First-principles data

cubic TlCsF3 (No. 225); r²SCAN; hole effective mass (harmonic mean over directions) 0.966 m_e
monoclinic GaAgSeTe (No. 9); GLLB-SC; hole effective mass (harmonic mean over directions) 0.163 m_e
CdZnTe2 (R3m), +2% uniaxial strain along [11-20], other dimensions held; GGA-PBE; hole effective mass (harmonic mean over directions) 0.149 m_e; total energy per atom referenced to zero strain 2.175 meV per atom; uniaxial normal stress (compression negative) 1.192 GPa
Na5YSe2S2 (P21); LDA; hole effective mass (harmonic mean over directions) 1.711 m_e
rhombohedral NaCsH2 (No. 166); PBE+SOC (remark: doubtful); hole effective mass (harmonic mean over directions) 0.756 m_e
GaAl6PAs6 (Imm2); GGA-PBEsol; hole effective mass (harmonic mean over directions) 0.241 m_e
InScN2 (P3m1); r²SCAN (remark: doubtful); hole effective mass (harmonic mean over directions) 0.576 m_e
monoclinic AlGaNP (No. 8), (010) biaxial strain, ε = -2%; GGA-PBE; hole effective mass (harmonic mean over directions) 0.257 m_e; total energy per atom referenced to zero strain 8.570 meV per atom; mean in-plane stress (negative in compression) -4.427 GPa
o-HfO2 (No. 29), biaxially strained by +3% in the (001) plane, cell otherwise fixed; SCAN; hole effective mass (harmonic mean over directions) 2.168 m_e; total energy per atom referenced to zero strain 26.61 meV per atom; mean in-plane stress (negative in compression) 11.24 GPa
orthorhombic CaCO3 (No. 62), (001) biaxial strain, ε = +0.8%; r²SCAN (remark: doubtful); hole effective mass (harmonic mean over directions) 2.790 m_e
tetragonal AuBr (No. 138), -2.25% strain along the [100] axis, no transverse cell relaxation; PBE+D3(BJ) (remark: doubtful); hole effective mass (harmonic mean over directions) 0.700 m_e
rhombohedral Ga5InAs6 (No. 146), in the InGa5P6 lattice; PBEsol+D3; hole effective mass (harmonic mean over directions) 0.165 m_e
trigonal Mo4S5Se3 (No. 156), (0001) biaxial strain, ε = +1%; GFN1-xTB (tight binding) (remark: doubtful: it relaxed to a cell whose proportions differ from the given one's by over 8%); hole effective mass (harmonic mean over directions) 1.607 m_e; total energy per atom referenced to zero strain 2.017 meV per atom; mean in-plane stress (negative in compression) 1.699 GPa
cubic NaI (No. 225); PBE+SOC; hole effective mass (harmonic mean over directions) 0.705 m_e
rhombohedral Al4GaSb5 (No. 160), biaxially strained by +1.5% in the (0001) plane, cell otherwise fixed; LDA; hole effective mass (harmonic mean over directions) 0.134 m_e; total energy per atom referenced to zero strain 5.399 meV per atom; mean in-plane stress (negative in compression) 1.967 GPa
hexagonal Cs6S2ICl (No. 187); LDA; hole effective mass (harmonic mean over directions) 3.193 m_e
tetragonal PbSnNa2I6 (No. 123); GGA-PBE; hole effective mass (harmonic mean over directions) 0.058 m_e
orthorhombic Sn3HfO8 (No. 65); optB88-vdW; hole effective mass (harmonic mean over directions) 1.672 m_e
ZnSiO3 (Cm), +2% uniaxial strain along [001], other dimensions held; GGA-PBEsol (remark: doubtful); hole effective mass (harmonic mean over directions) 1.443 m_e
monoclinic AlScGaInO6 (No. 8), (001) biaxial strain, ε = -0.75%; GGA-PBEsol (remark: doubtful); hole effective mass (harmonic mean over directions) 4.591 m_e
orthorhombic FePI (No. 31); GGA-PBE; hole effective mass (harmonic mean over directions) 0.556 m_e
Sr2SnS4 (Ama2), +1% uniaxial strain along [100]; GLLB-SC; hole effective mass (harmonic mean over directions) 1.590 m_e
monoclinic HfMgSi2O7 (No. 5), (010) biaxial strain, ε = -2.4%; r2SCAN+D3(BJ)-ATM; hole effective mass (harmonic mean over directions) 2.566 m_e; total energy per atom referenced to zero strain 10.56 meV per atom; mean in-plane stress (negative in compression) -6.252 GPa
W4S3Se5 (Pm), +1.2% shear strain between [010] and [001]; GFN1-xTB (tight binding); hole effective mass (harmonic mean over directions) 0.724 m_e; total energy per atom referenced to zero strain 0.126 meV per atom; shear stress 0.185 GPa
CdSnS2 (P-6m2); r2SCAN+rVV10; hole effective mass (harmonic mean over directions) 1.024 m_e
α-Si3N4, (0001) biaxial strain, ε = +1%; GGA-PBE (remark: doubtful); hole effective mass (harmonic mean over directions) 1.371 m_e
Li2GaAlO4 (Pc); PBE+D4 (remark: doubtful); hole effective mass (harmonic mean over directions) 1.518 m_e
CsCl-type CsH; revPBE; hole effective mass (harmonic mean over directions) 0.539 m_e
MgAl2SiO6 (P-6m2); vdW-DF-C09 (remark: doubtful); hole effective mass (harmonic mean over directions) 7.518 m_e
PbSe, sheet, +1% biaxial strain in its plane; LDA; hole effective mass (harmonic mean over directions) 0.108 m_e; total energy per atom referenced to zero strain 2.525 meV per atom; mean in-plane stress (σ_xx + σ_yy)/2 (negative in compression) 0.859 N/m
trigonal Zr2Sn2SSe7 (No. 156); GGA-PBEsol (remark: doubtful: the gap is so narrow that the bands may be inverted); hole effective mass (harmonic mean over directions) 0.264 m_e
HgZn3Te4 (Amm2), -3% uniaxial strain along [010], other dimensions held; GGA-PBEsol; hole effective mass (harmonic mean over directions) 0.140 m_e; total energy per atom referenced to zero strain 7.270 meV per atom; uniaxial normal stress (compression negative) -2.586 GPa